| crystal | system | functional | remark | binding energy of the Ti 2p3/2 photoemission line (zero at the Fermi level, calibrated using one measured line) [eV] |
|---|---|---|---|---|
| TiN(100) (clean surface) | surface Ti atom (bonded to 5 N, and to B of the adsorbate; 0.1 Å below the adsorbate-free surface's top heavy atom) beside the adsorbed product of the step BCl3 → BCl2* + Cl*, coverage 0.86 per nm² | RPBE ΔSCF on r2SCAN+rVV10 geometries | its lab check passed, but had no case like this; its calibration, in a metal, may not carry over; the product may have lower forms | 454.66 |